Simulation summary

Al6Nb (C2/m, no. 12) (-0.8% uniaxial strain along [001]) was studied in PET-OMat-S (machine-learned potential), where its volume equals 17 Å³/atom.
Within r2SCAN, BGa4P5 (R3m, no. 160) is found to have a volume of 19 Å³/atom.
Within PBEsol, Ir4Sc3V (R-3m, no. 166) is found to have a magnetic moment of 0.2 μB/atom.
K2NiF4-type Ca2GeO4 (-0.75% biaxial strain in the (100) plane) was studied in HSE06, where its onset of strong absorption (10 per μm) equals 6.632 eV, its reflectance at 589 nm equals 8.606 %, its refractive index at 589 nm equals 1.830, its extinction coefficient at 589 nm equals 0.000, its refractive index at 193 nm equals 2.189 and its extinction coefficient at 193 nm equals 0.115.
Within r²SCAN+D3(BJ), MoReS4 (P-3m1, no. 164) (at 0.5 GPa) is found to have a density of states within about 0.4 eV of the Fermi level of 0.520 states/eV per atom.
Cu4LaSn2 (I4/mcm, no. 140) (on the lattice of SrCu4Sn2) was studied in PBEsol, where its calculated band gap equals 0.0 eV.
Within PBEsol, La2LiMgRu2Si4 (C222, no. 21) is found to have a volume of 18 Å³/atom.
Ba2Pd3 (R-3m, no. 166) was studied in PBEsol, where its formation energy equals -0.4 eV/atom.
Within r2SCAN, B6Y (Pm-3m, no. 221) (+3% uniaxial strain along [111], other dimensions held) is found to have a density of states within about 0.2 eV of the Fermi level of 0.120 states/eV per atom, an energy relative to the unstrained cell of 5.874 meV/atom and a uniaxial stress, positive in tension of 6.402 GPa.
Within HSE06+D3(BJ), CrIrTe (Cmcm) is found to have a bulk modulus of 90 GPa.
Within vdW-DF3-opt2, CdI2O2Pb2 (C2/m, no. 12) is found to have a calculated smallest direct gap of 2.302 eV.
Al2AsB2N3 (R3m, no. 160) was studied in r2SCAN, where its volume equals 10 Å³/atom.
CoCuScSn (F-43m, no. 216) was studied in PET-OMat-S (machine-learned potential) (remark: without LO-TO splitting), where its highest zone-center phonon equals 238 cm-1.
Within HSE06, ordered Mg0.1Cd0.3Zn0.6S (Pm, no. 6) is found to have a calculated band gap of 2.7 eV.
Within rMS-RPBEl, Zr2Ag2Ga3Sn (Fmmm) is found to have a density of states within about 0.2 eV of the Fermi level of 0.376 states/eV per atom.
Within PBEsol, Co4FeV3 (I4/mmm, no. 139) (at 5 GPa) (remark: doubtful) is found to have a spin polarisation near the Fermi level of -3.75 %.